Calculated properties

| compound | symmetry | theory | remark | result |
|---|---|---|---|---|
| SnPbGe4S2Te4 | Cm, #8 | GGA-PBEsol | doubtful | hole eff. mass (directional harmonic avg.) 0.104 mₑ |
| aluminum vanadate | F-43m, #216 | r²SCAN | doubtful | hole eff. mass (directional harmonic avg.) 1.808 mₑ |
| KLiZnTe2 | P3m1, #156 | GGA-PBEsol | - | hole eff. mass (directional harmonic avg.) 0.378 mₑ; polycrystalline shear modulus in the Voigt-Reuss-Hill approximation 14.83 GPa; polycrystalline Young's modulus (Hill) 37.37 GPa; c11 50.74 GPa; c12 18.54 GPa |
| La4Ge2Br3Cl | Cm | r²SCAN | - | hole eff. mass (directional harmonic avg.) 0.956 mₑ |